Computed values

[rev-vdW-DF2//r2SCAN+rVV10] clean W(110), reaction B2H6 → H* + B2H5* (dissociative adsorption), 1.13 nm² surface cell (remark: r2SCAN+rVV10 missed its lab check on barriers; a higher saddle may lie on the way; a lower path may exist; other bonds change too; the saddle covers only a later part of the step; the saddle covers only part of the step): energy barrier of the reverse step = 0.74 eV
[r²SCAN] oxygen vacancy near the interface of silicon (001) with HfSiO₄, 7.1 Å into the amorphous HfSiO4 from interface 1, the upper (001) face of Si against HfSiO4, total charge +1, reaction: H in the O vacancy → the vacancy + H on a nearby anion (remark: one path at one site in one model; the products have a lower arrangement; not checked against measurements): ETS − EFS = 0.35 eV, reaction energy, ΔE = 2.20 eV
[RPBE//r2SCAN+rVV10] adsorbate-free 4H-SiC(11-20), etch step CCl4(g) → CCl3 (on 1 Si) + Cl (on 1 Si), where the CCl3 is held only through its Cl, with no bond from its C to the surface (CCl4 breaking its C-Cl bond), 1.07 nm² surface cell (remark: not checked against measurements; a far lower form of the product probably exists): Eb,rev = 0.19 eV
[HSE06] normal Al–O bond near the Al₂SiO₅/GaN interface on the (0001) face, 1.4 Å into the amorphous Al2SiO5 from interface 1, the Ga face, (0001), of GaN against Al2SiO5, total charge 0, reaction: among the atoms of Al-O + HF, a step that breaks O-H, O-Al, O-Al, Al-F, Al-O and Al-F and forms O-H, Al-O, Al-F and Al-O (remark: one path at one site in one model; a more direct path may be much lower; an end point may not be fully relaxed; more than one step, with one saddle converged; the path dips below its end; not checked against measurements): ETS − EFS = 0.69 eV
[HSE06-D3(BJ)//r2SCAN+rVV10 with a ωB97M-V cluster correction] a-SiO₂ slab with a surface OH concentration of 4.1 per nm², reaction O-H* + Zr(NMe2)4 → O-Zr(NMe2)3* + HNMe2 (first ligand exchange), 1.45 nm² supercell (remark: r2SCAN+rVV10 missed its lab check on barriers; a higher saddle may lie on the way; a lower path may exist; one patch of a glass that a learned potential made; other bonds change too; the saddle covers only a later part of the step; the saddle covers only part of the step): E(TS) − E(adsorbed products) = 0.21 eV
[RPBE] dangling bond on an N atom bonded to three Ga, near SiO₂/polar-GaN interfaces, 0.9 Å into the GaN from interface 2, the N face, (000-1), of GaN against SiO2, total charge 0, reaction: N-H → bare N + H on a nearby anion (remark: one path at one site in one model; the products have a lower arrangement; not checked against measurements): ETS − EFS = 0.11 eV, reaction energy, ΔE = 0.91 eV